DFT results

Task: estimate the r2SCAN+rVV10 result for MoOCl4 adsorbed on α-cristobalite SiO$_{2}$(101) with a surface Si-H density of 4.9 nm⁻² (supercell area of 1.63 nm²) (remark: not checked against measurements).
Answer: molecular adsorption energy (negative if bound) -0.51 eV

Task: estimate the RPBE//r2SCAN+rVV10 result for octylphosphonic acid adsorbed on bare Cu(111) (1.48 nm² cell) (remark: not checked against measurements; crowded by its periodic images).
Answer: molecular adsorption energy (negative if bound) 0.54 eV